Computed values

Sc₂Cr₄Si₅ (Ibam) / DFT (PBE) / atomic volume: 13.6 A^3/atom